DFT results

At the r2SCAN meta-GGA level, CaSrCrSnO6 [F-43m] shows a density of 5.423 g/cm³, a mean distance to the nearest neighbour of 2.089 Å, a lattice constant a of 7.846 Å and a mean distance from the Ca site to its 12 nearest neighbours of 2.775 Å.

According to r2SCAN meta-GGA, Li2Sn3SiTe6 [C2/m] has a density of 5.824 g/cm³, a mean distance to the nearest neighbour of 2.947 Å, a lattice constant a of 18.62 Å, a lattice constant b of 4.246 Å, a lattice constant c of 8.625 Å and a β of the conventional cell of 103.2 °.

At the r2SCAN meta-GGA level, CdCu7 [Fm-3m] shows a density of 9.195 g/cm³, a mean distance to the nearest neighbour of 2.610 Å, a lattice constant a of 7.383 Å and a mean distance from the Cd site to its 12 nearest neighbours of 2.610 Å.

At the r2SCAN meta-GGA level, Nb4Co [Ibam] shows a density of 8.522 g/cm³, a mean distance to the nearest neighbour of 2.548 Å, a lattice constant a of 5.937 Å, a lattice constant b of 11.44 Å, a lattice constant c of 4.939 Å and a mean distance from the Nb site to its first shell of neighbours of 2.961 Å.

According to r2SCAN meta-GGA, K2NiBr4 [I4/mmm] has a density of 3.541 g/cm³, a mean distance to the nearest neighbour of 2.769 Å, a lattice constant a of 5.145 Å, a lattice constant c of 16.18 Å and a mean distance from the Br site to its first shell of neighbours of 2.568 Å.

According to r2SCAN meta-GGA, AsBiGa4PSb [Pm] has a density of 5.783 g/cm³, a mean distance to the nearest neighbour of 2.496 Å, a lattice constant a of 7.237 Å, a lattice constant b of 4.163 Å, a lattice constant c of 7.244 Å and a β of the conventional cell of 109.7 °.

At the HSE06 hybrid DFT level, Na2PbS4Zn2 [C2/m] shows a density of 3.959 g/cm³, a mean distance to the nearest neighbour of 2.495 Å, a lattice constant a of 15.10 Å, a lattice constant b of 3.915 Å, a lattice constant c of 8.426 Å and a β of the conventional cell of 120.3 °.

At the r2SCAN meta-GGA level, BaLi2O2 [I4_1/amd] shows a density of 3.842 g/cm³, a mean distance to the nearest neighbour of 1.978 Å, a lattice constant a of 5.580 Å, a lattice constant c of 10.17 Å and a mean distance from the Li site to its 2 nearest neighbours of 1.806 Å.

At the r2SCAN meta-GGA level, TiTaRe4 [F-43m] shows a density of 16.66 g/cm³, a mean distance to the nearest neighbour of 2.724 Å, a lattice constant a of 7.295 Å and a mean distance from the Re site to its 6 nearest neighbours of 2.579 Å.

According to r2SCAN meta-GGA, CrLaN2 [P3_121] has a density of 6.290 g/cm³, a mean distance to the nearest neighbour of 2.029 Å, a lattice constant a of 5.567 Å, a lattice constant c of 6.460 Å and a mean distance from the Cr site to its 4 nearest neighbours of 1.851 Å.

At the r2SCAN meta-GGA level, MgSe6Zn5 [R3] shows a density of 4.897 g/cm³, a mean distance to the nearest neighbour of 2.462 Å, a lattice constant a of 6.989 Å, a lattice constant c of 19.84 Å and a mean distance from the Zn site to its 4 nearest neighbours of 2.460 Å.

According to HSE06 hybrid DFT, PbSnBeSe3 [P21/m] has a density of 5.685 g/cm³, a mean distance to the nearest neighbour of 2.503 Å, a lattice constant a of 8.983 Å, a lattice constant b of 3.948 Å, a lattice constant c of 9.452 Å and a β of the conventional cell of 94.65 °.

At the HSE06 hybrid DFT level, ordered Rb0.5Na0.5BaP [P-4m2] shows a density of 3.436 g/cm³, a mean distance to the nearest neighbour of 3.251 Å, a lattice constant a of 5.344 Å, a lattice constant c of 7.533 Å and a mean distance from the Na site to its 4 nearest neighbours of 3.212 Å.

At the HSE06+D3 level, ordered InOCl0.5Br0.5 [Pmm2] shows a density of 5.005 g/cm³, a mean distance to the nearest neighbour of 2.285 Å, a lattice constant a of 3.581 Å, a lattice constant b of 4.066 Å, a lattice constant c of 8.590 Å and a mean distance from the In site to its first shell of neighbours of 2.254 Å.

At the rev-vdW-DF2 level, GeH4 [Pmma] shows a density of 1.890 g/cm³, a mean distance to the nearest neighbour of 1.078 Å, a lattice constant a of 4.102 Å, a lattice constant b of 5.425 Å, a lattice constant c of 6.053 Å and a shortest distance from Ge to another atom of 2.321 Å.

At the r2SCAN meta-GGA level, AlFe4Si2V [R-3m] (R-3m-ordered, unlike-pair fraction 50%) shows a density of 6.929 g/cm³, a mean distance to the nearest neighbour of 2.369 Å, a lattice constant a of 3.924 Å and a lattice constant c of 38.55 Å.

According to r2SCAN meta-GGA, ordered Cd0.125Zn0.875Te [R3m] has a density of 5.627 g/cm³, a mean distance to the nearest neighbour of 2.655 Å, a lattice constant a of 4.356 Å, a lattice constant c of 85.70 Å and a mean distance from the Zn site to its 4 nearest neighbours of 2.657 Å.

At the r2SCAN meta-GGA level, CrTa2Zn [P4/mmm] shows a density of 13.04 g/cm³, a mean distance to the nearest neighbour of 2.683 Å, a lattice constant a of 3.146 Å, a lattice constant c of 6.169 Å and a mean distance from the Ta site to its 14 nearest neighbours of 2.887 Å.

At the r2SCAN meta-GGA level, Y2ScMo9 [R-3m] shows a density of 7.901 g/cm³, a mean distance to the nearest neighbour of 2.780 Å, a lattice constant a of 5.535 Å, a lattice constant c of 25.82 Å and a mean distance from the Mo site to its first shell of neighbours of 2.708 Å.

At the r2SCAN meta-GGA level, C15b Cu4MgSn (uniaxial strain ∥ [001]: -1.5%) shows a density of 7.762 g/cm³, a mean distance to the nearest neighbour of 2.589 Å, a shortest distance from Cu to its first shell of neighbours of 2.450 Å, a longest distance from Cu to its first shell of neighbours of 2.497 Å and a mean transverse strain of 0.469 %.

At the r2SCAN meta-GGA level, CdPbRb2Te4 [P4_2/mcm] shows a density of 5.653 g/cm³, a mean distance to the nearest neighbour of 3.116 Å, a lattice constant a of 8.917 Å and a lattice constant c of 7.396 Å.

At the GGA-PBEsol level, Rh7Co [Fm-3m] (remark: not the ground state) shows a density of 12.22 g/cm³, a mean distance to the nearest neighbour of 2.655 Å, a lattice constant a of 7.509 Å and a mean distance from the Rh site to its 12 nearest neighbours of 2.655 Å.

According to GGA-PBEsol, ordered ZnS0.25Se0.75 [P3m1] has a density of 5.094 g/cm³, a mean distance to the nearest neighbour of 2.394 Å, a lattice constant a of 3.932 Å, a lattice constant c of 12.92 Å and a mean distance from the Zn site to its 4 nearest neighbours of 2.413 Å.

According to r2SCAN meta-GGA, RuS4Sr2 [I4/mmm] has a density of 4.207 g/cm³, a mean distance to the nearest neighbour of 2.538 Å, a lattice constant a of 4.543 Å, a lattice constant c of 15.47 Å and a mean distance from the S site to its first shell of neighbours of 2.360 Å.

At the r2SCAN+rVV10 level, C10H14O4Pt [P-1] (at 6 GPa) shows a density of 3.103 g/cm³, a mean distance to the nearest neighbour of 1.169 Å, a shortest distance from C to its first shell of neighbours of 1.077 Å, a longest distance from C to its first shell of neighbours of 1.485 Å and a change in volume of -19.37 %.

According to r2SCAN+D3(BJ), C12H12I4CuN2 [P-1] has a density of 2.983 g/cm³, a mean distance to the nearest neighbour of 1.347 Å, a lattice constant a of 6.918 Å, a lattice constant b of 7.701 Å, a lattice constant c of 8.803 Å and a mean distance from the I site to its 3 nearest neighbours of 2.811 Å.

At the GGA-PBEsol level, Al2Fe5V [R-3m] (remark: doubtful) shows a density of 7.195 g/cm³, a mean distance to the nearest neighbour of 2.425 Å, a lattice constant a of 3.973 Å, a lattice constant c of 19.46 Å and a mean distance from the Fe site to its 8 nearest neighbours of 2.433 Å.

According to GGA-PBEsol, Co2PdSn2 [Pmma] has a density of 9.936 g/cm³, a mean distance to the nearest neighbour of 2.554 Å, a lattice constant a of 5.314 Å, a lattice constant b of 4.130 Å, a lattice constant c of 7.032 Å and a mean distance from the Pd site to its 12 nearest neighbours of 2.783 Å.

According to HSE06+D3, C2H4Sb4 [Cc] has a density of 4.208 g/cm³, a mean distance to the nearest neighbour of 1.662 Å, a lattice constant a of 6.881 Å, a lattice constant b of 16.19 Å, a lattice constant c of 7.436 Å and a β of the conventional cell of 101.0 °.

At the r2SCAN meta-GGA level, BIn3N3P [Cm] shows a density of 5.825 g/cm³, a mean distance to the nearest neighbour of 1.929 Å, a lattice constant a of 12.69 Å, a lattice constant b of 3.526 Å, a lattice constant c of 6.072 Å and a β of the conventional cell of 116.1 °.

According to r2SCAN meta-GGA, C2LiZr3 [P6_3/mmc] has a density of 4.856 g/cm³, a mean distance to the nearest neighbour of 2.451 Å, a lattice constant a of 3.334 Å, a lattice constant c of 21.64 Å and a mean distance from the Li site to its 12 nearest neighbours of 3.379 Å.

At the r2SCAN meta-GGA level, ordered Mo0.25W0.75Co2 [P-4m2] shows a density of 12.58 g/cm³, a mean distance to the nearest neighbour of 2.487 Å, a lattice constant a of 4.706 Å, a lattice constant c of 6.667 Å and a mean distance from the Mo site to its 16 nearest neighbours of 2.792 Å.